Computed values

r²SCAN predicts that amorphous Cu50Ta50 (without spin, neighbours within 0.45 Å of the summed covalent radii) (remark: a learned potential made the glass) has a mean number of Cu neighbours of Cu of 5.39, an average coordination number of Cu by Ta of 6.03, an average coordination number of Ta by Cu of 6.03 and a mean number of Ta neighbours of Ta of 8.28.